Computed values

EuZn2Sn2 (space group P4/nmm), (100) surface plane, 6.8 Å film | PBEsol | spin polarization around the Fermi energy 69.84 % | maximum spin magnetic moment on a single atom 6.893 μB